First-principles data

When CaCdO2 in P4/mmm is calculated with MACE-MPA-0 (machine-learned potential), the atomic volume is 14 Å^3/atom.
When Ta3TiMo2 in P4/mmm is calculated with r²SCAN, the atomic volume is 17 Å^3/atom.
We ran r²SCAN on Cu2NiSiS3Te in Cm and found that its density ρ is 4.748 g/cm3, its average nearest-neighbor distance is 2.248 angstrom, its lattice parameter a is 7.580 angstrom, its lattice parameter b is 7.630 angstrom, its lattice parameter c is 6.464 angstrom and its lattice parameter β (conventional cell) is 125.0 °.
When TaAu5 in Cmmm is calculated with WC, the average DOS within approximately ±0.2 eV of the Fermi level is 0.713 states/eV per atom.
We ran vdW-DF-cx on Nb3Rh in Fm-3m (remark: without LO-TO splitting) and found that its highest optical phonon frequency at Γ is 232 cm-1.
We ran HSE on CaMgSe2 in P4/mmm (-0.5% biaxial strain in the (100) plane) and found that its theoretical electronic band gap is 2.1 eV.
We ran GGA-PBEsol on RbRhO2 in R-3m and found that its E_form is -1.1 eV per atom.
We ran HISS on Bi2GeO5 in Cmc21 (+3% biaxial strain in the (001) plane) and found that its theoretical minimum direct band gap is 4.461 eV. Experiment gives Bi2GeO5 (orthorhombic, Cmc21) an optical gap of 3.35 eV (powder, nanostructure, from absorption edge near 370 nm, nanosheet microflowers, UV-vis diffuse reflectance).